At the RPBE ΔSCF on r2SCAN+rVV10 geometries level, a Mo atom (in Cl3Mo; bonded to 3 Cl, and to 3 Ir of the surface) of the adsorbed product of the step MoCl4* → MoCl3* + Cl* (earlier: MoCl5 dissociates at its bond to Cl) on bare Ir(111) (coverage 0.98 per nm²) (remark: not checked against measurements; the product may have lower forms; less sure for a transition metal in a compound) shows a vacuum-referenced Mo 3d5/2 binding-energy shift from Mo bonded to 6 C in gas-phase molybdenum hexacarbonyl (using the adsorbate-free surface's work function) of -0.79 eV. At the r2SCAN ΔSCF on r2SCAN+rVV10 geometries level, a Mo atom (bonded to 4 N) of intact adsorbed Mo(NtBu)2(NMe2)2 on Cu(111) (clean surface) (coverage 0.67 × 10¹⁴ cm⁻²) (remark: not checked against measurements; less sure for a transition metal in a compound) shows a core-level Mo 3d5/2 binding-energy shift (relative to Mo bonded to 4 N in gaseous Mo(NtBu)2(NMe2)2, after adding the adsorbate-free surface's work function) of -0.50 eV, an initial-state part of the Mo 3d5/2 shift (relative to Mo bonded to 4 N in gaseous Mo(NtBu)2(NMe2)2, after adding the adsorbate-free surface's work function) of 1.99 eV and a final-state (screening) part of the Mo 3d5/2 shift (relative to Mo bonded to 4 N in gaseous Mo(NtBu)2(NMe2)2, after adding the adsorbate-free surface's work function) of -2.49 eV. At the HSE06 ΔSCF on r2SCAN+rVV10 geometries level, a Mo atom (bonded to 2 O and 2 Cl, and to O of the surface) of intact adsorbed MoO2Cl2 on AlN(0001) slab with a mixed top termination of 75% Al–OH and 25% Al–H2O (coverage 1.00 × 10¹⁴ cm⁻²) (remark: not checked against measurements; the slab has an unscreened polarization field; the surface is metastable, as it has a lower form; less sure, as electrons probably drifted into a level that the hole pulls down; less sure for a transition metal in a compound) shows a Mo 3d5/2 core-level shift (CLS) referenced to Mo with 2 O and 2 Cl neighbors in the free MoO2Cl2 molecule of -1.76 eV. According to PBEsol ΔSCF on r2SCAN+rVV10 geometries, a Mo atom (in ClMoO2; bonded to 2 O and Cl, and to O and Mo of the surface) of the adsorbed product of the step MoO2Cl2 → MoO2Cl* + Cl* on Mo(110)-(2×1) with 0.5 ML of O in threefold hollow sites (coverage 0.89 × 10¹⁴ cm⁻²) (remark: not checked against measurements; the product may have lower forms; less sure for a transition metal in a compound) has a vacuum-referenced Mo 3d5/2 binding-energy shift (work function of the adsorbate-free surface added) vs. gas-phase MoO2Cl2 (Mo bonded to 2 O and 2 Cl) of -4.61 eV. According to HSE06 ΔSCF on r2SCAN+rVV10 geometries, a Mo atom (bonded to 6 F, and to O of the surface) of intact adsorbed MoF6 on fluorinated monoclinic HfO2(001), with 7.6 bridging F per nm² (coverage 0.95 per nm²) (remark: not checked against measurements; one of several forms of this termination; the surface is metastable, as it has a lower form; partly dissociated, with a bond stretched by over 18%; at best metastable, as a reacted form is lower; less sure, as electrons probably drifted into a level that the hole pulls down; less sure for a transition metal in a compound) has a XPS chemical shift of Mo 3d5/2 vs. Mo bonded to 6 F in MoF6(g) of -2.49 eV. At the HSE06 ΔSCF on r2SCAN+rVV10 geometries level, a Mo atom (bonded to 2 O and 2 Cl, and to As of the surface) of intact adsorbed MoO2Cl2 on clean (110) surface of In0.5Ga0.5As (coverage 0.69 × 10¹⁴ cm⁻²) (remark: not checked against measurements; the alloy is an ordered stand-in; less sure, as electrons probably drifted into a level that the hole pulls down; less sure for a transition metal in a compound) shows a Mo 3d5/2 core-level shift (CLS) referenced to Mo with 2 O and 2 Cl neighbors in the free MoO2Cl2 molecule of -3.65 eV. At the HSE06 ΔSCF on r2SCAN+rVV10 geometries level, a Mo atom (bonded to 2 O and 2 Cl, and to S of the surface) of intact adsorbed MoO2Cl2 on bare zinc-blende ZnS(110) (coverage 0.82 × 10¹⁴ cm⁻²) (remark: not checked against measurements; less sure, as electrons probably drifted into a level that the hole pulls down; less sure for a transition metal in a compound) shows a Mo 3d5/2 core-level shift (CLS) referenced to Mo with 2 O and 2 Cl neighbors in the free MoO2Cl2 molecule of -1.98 eV. At the PBEsol ΔSCF on r2SCAN+rVV10 geometries level, a Mo atom (in Cl3HMoO2; bonded to 2 O and 3 Cl, and to O of the surface) of the adsorbed product of the step O-MoCl4* + H2O2 → O-MoCl3(OOH)* + HCl (earlier: MoCl5 binds at O-H and loses Cl as HCl) on α-cristobalite SiO2(101) surface with 4.9 single silanol groups per nm² (coverage 0.61 × 10¹⁴ cm⁻²) (remark: not checked against measurements; the product may have lower forms; about the mean of a spin-split line; functionals disagree widely; less sure for a transition metal in a compound) shows a core-level Mo 3d5/2 binding-energy shift relative to Mo bonded to 6 C in gaseous hexacarbonylmolybdenum of 2.89 eV. According to r2SCAN ΔSCF on r2SCAN+rVV10 geometries, a Mo atom (in ClMoO2; bonded to 2 O and Cl, and to 2 W of the surface) of reacted MoO2Cl2 (split into ClMoO2 (on W) and Cl (on W)) on W(110)-(2×1) with 0.5 ML of O in threefold hollow sites (coverage 0.88 × 10¹⁴ cm⁻²) (remark: not checked against measurements; other products may be lower; less sure for a transition metal in a compound) has a vacuum-referenced Mo 3d5/2 binding-energy shift (work function of the adsorbate-free surface added) vs. gas-phase MoO2Cl2 (Mo bonded to 2 O and 2 Cl) of -5.52 eV, an initial-state ΔBE of Mo 3d5/2 (reference: Mo bonded to 2 O and 2 Cl in MoO2Cl2 vapor, work function of the adsorbate-free surface added) of -1.56 eV and a final-state (screening) part of the Mo 3d5/2 shift (relative to Mo bonded to 2 O and 2 Cl in gaseous MoO2Cl2, after adding the adsorbate-free surface's work function) of -3.96 eV. According to r2SCAN ΔSCF on r2SCAN+rVV10 geometries, a Mo atom (in a molecule with no bond to the surface; bonded to 12 C) of intact adsorbed Mo(C6H6)2 on amorphous Al2O3 with 7.2 OH per nm² (coverage 0.90 per nm²) (remark: not checked against measurements; one small patch, and a learned potential made the glass; the surface is metastable, as it has a lower form; less sure for a transition metal in a compound) has a XPS chemical shift of Mo 3d5/2 vs. Mo bonded to 12 C in Mo(C6H6)2(g) of -0.51 eV, a ΔBE_initial(Mo 3d5/2) vs. Mo bonded to 12 C in Mo(C6H6)2(g) of 0.21 eV and a screening contribution to the Mo 3d5/2 binding energy shift with respect to Mo bound to 12 C atoms in gaseous Mo(C6H6)2 of -0.72 eV.